Calculated properties

| Formula | System | Functional | Remark | Result |
|---|---|---|---|---|
| amorphous SiO2 with 4.1 OH per nm² | reaction O-[C3H9Si]* + Mo(NtBu)2(NMe2)2 → O-Mo(NtBu)2(NMe2)* + [C3H9Si]NMe2 (Mo(NtBu)2(NMe2)2 = bis(tert-butylimido)bis(dimethylamido)molybdenum) at a full inhibitor layer of (dimethylamino)trimethylsilane (bound by SiMe3(NMe2) + H* → SiC3H9* + C2H7N; 2.8 per nm²), less one molecule per cell,, 1.45 nm² cell, gas at 10 Pa | transition-state theory on rev-vdW-DF2//r2SCAN+rVV10 | not checked against measurements; an unconfirmed saddle; one patch of a glass that a learned potential made; the slab has a lower form; with estimated vibrations | log10 of the rate constant of the reaction from the adsorbed state in s⁻¹ (250 °C) -11.0 |
| bare Ru(0001) | reaction Ru(dmbd)(CO)3 → Ru(dmbd)(CO)3* (between the inhibitors; Ru(dmbd)(CO)3 = tricarbonyl(2,3-dimethylbutadiene)ruthenium) at a full inhibitor layer of (dimethylamino)trimethylsilane (bound by SiMe3(NMe2) → SiC5H14N* + ½ H2; 1.9 per nm²), 1.57 nm² cell, gas at 10 Pa | transition-state theory on rev-vdW-DF2//r2SCAN+rVV10 | not checked against measurements; from a constrained structure, not a true saddle; the inhibitors move aside, over an unknown barrier; the top may be a constrained point on the way into the layer; with estimated vibrations | log10 of the rate constant of the reaction from the adsorbed state in s⁻¹ (250 °C) -2.1 |
| bare W(110) | reaction Ru(EtCp)2 → Ru(EtCp)* + EtCp* (Ru(EtCp)2 = bis(ethylcyclopentadienyl)ruthenium) at a full inhibitor layer of trimethoxy(propyl)silane (bound by Si(nPr)(OMe)3 → SiC5H13O2* + CH2O* + ½ H2; 2.0 per nm²), 1.48 nm² cell, gas at 10 Pa | transition-state theory on optB88-vdW//r2SCAN+rVV10 | not checked against measurements; a structure isn't fully relaxed; from a constrained structure, not a true saddle; includes a rearrangement of the surface; the inhibitors move aside, over an unknown barrier; with estimated vibrations | log10 of the rate constant of the reaction from the adsorbed state in s⁻¹ (250 °C) -27.9 |
| non-crystalline Si3N4 with 4.3 surface NH2 and 4.3 surface NH per square nanometer | reaction [C5H7O2]* + Hf(OiPr)4 → OiPr* + [C5H7O2]Hf(OiPr)3 (Hf(OiPr)4 = tetraisopropoxohafnium) at a full inhibitor layer of acetylacetone (enol) (bound by Hacac + NH2* → C5H7O2* + NH3; 3.4 per nm²), lateral cell area 1.16 nm², under 10 Pa of gas | transition-state theory on ωB97M-V//r2SCAN+rVV10 | not checked against measurements; crowded by its periodic images; from a constrained structure, not a true saddle; its edge-sharing tetrahedra may be unusually reactive; one patch of a glass that a learned potential made; the slab has a lower form; with estimated vibrations | log10 of the rate constant of the reaction from the adsorbed state in s⁻¹ (250 °C) -39.7 |
| amorphous HfO2 with 6.7×10¹⁴ OH/cm² | reaction [C6H6N]* + Hf(MeCp)2Me(OMe) → Me* + [C6H6N]Hf(MeCp)2(OMe) (Hf(MeCp)2Me(OMe) = methoxo(methyl)bis(methylcyclopentadienyl)hafnium) at a full inhibitor layer of aniline (bound by aniline + OH* → C6H6N* + H2O; 4.2 per nm²), less one molecule per cell,, lateral cell area 1.19 nm², under 10 Pa of gas | transition-state theory on rev-vdW-DF2//r2SCAN+rVV10 | not checked against measurements; one patch of a glass that a learned potential made; with estimated vibrations | log10 of the rate constant of the reaction from the adsorbed state in s⁻¹ (250 °C) -12.0 |
| bare Cu(111) | reaction Si2Cl6 → Si2Cl5* + Cl* at a full inhibitor layer of butanethiol (bound by BuSH → C4H9S* + ½ H2; 6.1 per nm²), 1.48 nm² cell, gas at 10 Pa | transition-state theory on optB88-vdW//r2SCAN+rVV10 | not checked against measurements; a surface atom is drawn up, over an unknown barrier; from a constrained structure, not a true saddle; its electronic state is in doubt; with estimated vibrations | log10 of the rate constant of the reaction from the adsorbed state in s⁻¹ (400 °C) -22.4 |
| amorphous Al2O3 with 7.2×10¹⁴ OH/cm² | reaction O-[C3H9Si]* + Mo(MeCp)(CO)2(NO) → O-Mo(CO)2(NO)* + [C3H9Si]MeCp (Mo(MeCp)(CO)2(NO) = dicarbonyl(methylcyclopentadienyl)(nitrosyl)molybdenum) at a full inhibitor layer of (dimethylamino)trimethylsilane (bound by SiMe3(NMe2) + H* → SiC3H9* + C2H7N; 2.7 per nm²), less one molecule per cell,, lateral cell area 1.11 nm², under 10 Pa of gas | transition-state theory on rev-vdW-DF2//r2SCAN+rVV10 | not checked against measurements; one patch of a glass that a learned potential made; the slab has a lower form; with estimated vibrations | log10 of the rate constant of the reaction from the adsorbed state in s⁻¹ (250 °C) -17.8 |